DFT results

TiTaAlN in P-6m2, hexagonal by DFT-PBEsol => lowest zone-center optical phonon frequency (negative if imaginary) 71.61 cm^-1
GaB5P6 in P1, triclinic, substitutional Ge impurity at the B site (Ge_B) (site 3 of 5), 1 out of 10 by DFT-PBEsol (remark: doubtful: it relaxed to a cell whose proportions differ from the given one's by over 8%) => energy of substitution 2.01 eV